We ran r2SCAN meta-GGA on famatinite-type Cu$_3$AsSe$_4$ (+4.5% shear, axes [110] and [001]) and found that its density of electronic states g(E) within roughly 0.2 eV on either side of the Fermi level is 0.275 states/eV per atom, its strain-induced change in total energy is 4.824 meV/atom and its shear component of the stress tensor is 1.587 GPa.
We ran DFT (PBEsol) on Ir$_2$Ag [I4/mmm, tetragonal] and found that its density of electronic states g(E) within roughly 0.2 eV on either side of the Fermi level is 0.868 states/eV per atom, its mean magnitude of the group velocity on the Fermi surface is 3.655 10⁵ m/s, its orientationally averaged unscreened plasma frequency is 5.085 eV, its unscreened plasma energy in the basal plane is 5.346 eV, its ħω_p,c is 4.517 eV and its direction-averaged resistivity scaling figure of merit (ρ$_{0λ}$) is 9.340 10⁻¹⁶ Ω m².
When BaPdGe$_3$ [I4mm, tetragonal] (pressurized to 2 GPa) is calculated with HSE06 hybrid DFT, the density of electronic states g(E) within roughly 0.2 eV on either side of the Fermi level is 0.310 states/eV per atom.
When Ti2Ge [P4/nmm] is calculated with DFT (PBEsol), the density of electronic states g(E) within roughly 0.2 eV on either side of the Fermi level is 0.873 states/eV per atom.